When neutral interstitial palladium in Pd₂Te₃ (R-3m, no. 166) (supercell of 35 atoms) is calculated with DFT-LDA, the D(E) averaged from about 0.4 eV below to about 0.4 eV above EF is 0.548 states/eV per atom.

When substitutional iron on the nickel site (site 1 of 4) in Ni₄PdCo (Cm, no. 8) (substitution level 1/24) is calculated with r2SCAN meta-GGA, the D(E) averaged from about 0.4 eV below to about 0.4 eV above EF is 0.994 states/eV per atom, the degree of spin polarisation around EF is -71.65 %, the net magnetic moment of the simulation cell (spin only) is 33.13 μB and the largest on-site spin moment is 3.198 μB.